K2Cd (P6/mmm); SCAN+rVV10; electronic density of states near the Fermi level (within about 0.2 eV): 0.818 states/eV per atom; mean Fermi velocity ⟨vF⟩: 5.354 10⁵ m/s
AsBi3Se2Te4 (Imm2); GGA-PBEsol; electronic density of states near the Fermi level (within about 0.2 eV): 0.544 states/eV per atom
Co4Pd3Ni3 (P3m1), +1% uniaxial strain along [11-20]; HSE06; electronic density of states near the Fermi level (within about 0.2 eV): 0.324 states/eV per atom; degree of spin polarisation around EF: -30.53 %; maximum local spin moment: 2.268 Bohr magnetons
zinc arsenide (Zn3As2) (P-3m1); HSE06; electronic density of states near the Fermi level (within about 0.2 eV): 0.143 states/eV per atom
HgAsP (C2); r²SCAN (remark: doubtful: it relaxed to a cell whose proportions differ from the given one's by over 8%); electronic density of states near the Fermi level (within about 0.2 eV): 0.236 states/eV per atom
Nb6MoPd (I4/mmm); SOGGA; electronic density of states near the Fermi level (within about 0.2 eV): 0.768 states/eV per atom
Co2Pd2Cu3 (Imm2), +2% uniaxial strain along [100], other dimensions held; GGA-PBEsol; electronic density of states near the Fermi level (within about 0.2 eV): 1.066 states/eV per atom; degree of spin polarisation around EF: -69.79 %; maximum local spin moment: 1.858 Bohr magnetons; strain energy per atom: 4.568 meV per atom; tension-positive uniaxial stress: 5.748 GPa
LaZnAl (P63mc), on the lattice of LaZnIn; HSE06; electronic density of states near the Fermi level (within about 0.2 eV): 0.104 states/eV per atom
Co2B3 (P63/mmc); HSE06; electronic density of states near the Fermi level (within about 0.2 eV): 0.345 states/eV per atom; stiffness matrix element C11: 286.4 GPa; stiffness matrix element C12: 305.1 GPa; stiffness matrix element C13: 218.1 GPa; stiffness matrix element C33: 648.9 GPa; stiffness matrix element C44: 208.4 GPa
As4Te3 (R-3m), +1.6% biaxial strain in the (0001) plane; M06-SX; electronic density of states near the Fermi level (within about 0.2 eV): 0.043 states/eV per atom
CuFe2Se4 (C2/m); PBEsol+SOC; electronic density of states near the Fermi level (within about 0.2 eV): 0.613 states/eV per atom; maximum local spin moment: 0.821 Bohr magnetons; magnitude of the largest atomic orbital magnetic moment: 0.022 Bohr magnetons
LaFeSi3 (I4mm), -4.5% uniaxial strain along [110]; GGA-PBEsol; electronic density of states near the Fermi level (within about 0.2 eV): 0.447 states/eV per atom; strain energy per atom: 21.76 meV per atom; tension-positive uniaxial stress: -9.604 GPa
Ti2TaMn (I4/mmm); WC; electronic density of states near the Fermi level (within about 0.2 eV): 1.254 states/eV per atom
Ti3MoRu2 (P4/mmm); r²SCAN; electronic density of states near the Fermi level (within about 0.2 eV): 0.632 states/eV per atom; G_VRH: 87.95 GPa; polycrystalline Young's modulus (Hill): 231.8 GPa; stiffness matrix element C11: 356.9 GPa; stiffness matrix element C12: 153.3 GPa; stiffness matrix element C13: 129.6 GPa
A15 triniobium aluminide (Pm-3n); GGA-PBEsol; electronic density of states near the Fermi level (within about 0.2 eV): 1.525 states/eV per atom
Hf2TiRu (P4/mmm), -1.5% biaxial strain in the (001) plane; TPSS; electronic density of states near the Fermi level (within about 0.2 eV): 1.188 states/eV per atom; mean Fermi velocity ⟨vF⟩: 3.051 10⁵ m/s; mean biaxial stress (tension positive): -3.417 GPa
MnCr2Co3 (C2/m); HISS; electronic density of states near the Fermi level (within about 0.2 eV): 0.541 states/eV per atom
AuCu4NiSn2 (Amm2); GGA-PBEsol; electronic density of states near the Fermi level (within about 0.2 eV): 0.399 states/eV per atom
HfTi5Ge4 (P4/m); LDA; electronic density of states near the Fermi level (within about 0.2 eV): 0.867 states/eV per atom
Sr3Ga (P4/mmm); TM; electronic density of states near the Fermi level (within about 0.2 eV): 0.952 states/eV per atom
1T-hafnium ditelluride (P-3m1), -2.4% biaxial strain in the (0001) plane; LDA; electronic density of states near the Fermi level (within about 0.2 eV): 0.334 states/eV per atom; mean Fermi velocity ⟨vF⟩: 6.288 10⁵ m/s; strain energy per atom: 10.17 meV per atom; mean biaxial stress (tension positive): -2.465 GPa
Ti3Zn (I4/mmm); WC; electronic density of states near the Fermi level (within about 0.2 eV): 0.996 states/eV per atom; mean Fermi velocity ⟨vF⟩: 2.088 10⁵ m/s
CoAg (R-3m); r²SCAN; electronic density of states near the Fermi level (within about 0.2 eV): 0.510 states/eV per atom; mean Fermi velocity ⟨vF⟩: 5.549 10⁵ m/s; degree of spin polarisation around EF: -50.64 %; maximum local spin moment: 2.057 Bohr magnetons; orbital magnetic moment of the most magnetic element: 0.103 Bohr magnetons
Ta3W (Immm); rev-vdW-DF2; electronic density of states near the Fermi level (within about 0.2 eV): 0.945 states/eV per atom; mean Fermi velocity ⟨vF⟩: 5.057 10⁵ m/s
Hf3B2N (P-3m1), +1.2% uniaxial strain along [0001]; HSE06; electronic density of states near the Fermi level (within about 0.2 eV): 0.238 states/eV per atom; strain energy per atom: 1.728 meV per atom; tension-positive uniaxial stress: 3.575 GPa
BaMnNiP2 (I-4m2); M06-SX; electronic density of states near the Fermi level (within about 0.2 eV): 0.203 states/eV per atom
IrNi5 (C2/m), -1.6% uniaxial strain along [001]; r²SCAN; electronic density of states near the Fermi level (within about 0.2 eV): 1.120 states/eV per atom; degree of spin polarisation around EF: -66.07 %; maximum local spin moment: 0.867 Bohr magnetons
YCoGa5 (P4/mmm); r²SCAN; electronic density of states near the Fermi level (within about 0.2 eV): 0.249 states/eV per atom
tantalum arsenide (TaAs) (P-62m); SCAN; electronic density of states near the Fermi level (within about 0.2 eV): 0.408 states/eV per atom
Y2ZnIn (P4/mmm); GGA-PBEsol; electronic density of states near the Fermi level (within about 0.2 eV): 0.732 states/eV per atom; mean Fermi velocity ⟨vF⟩: 3.163 10⁵ m/s
Zr2CdN (Cmcm), on the lattice of Zr2ZnN; r²SCAN; electronic density of states near the Fermi level (within about 0.2 eV): 0.427 states/eV per atom; G_VRH: 104.8 GPa; polycrystalline Young's modulus (Hill): 267.9 GPa; Voigt-Reuss-Hill Poisson ratio ν_VRH: 0.278; polycrystalline longitudinal elastic wave velocity vl: 6.440 km/s; polycrystalline shear wave velocity: 3.572 km/s
V3Nb3Ge2Si (P-62m), at 20 GPa; OFR2; electronic density of states near the Fermi level (within about 0.2 eV): 0.706 states/eV per atom; degree of spin polarisation around EF: -28.96 %; maximum local spin moment: 0.896 Bohr magnetons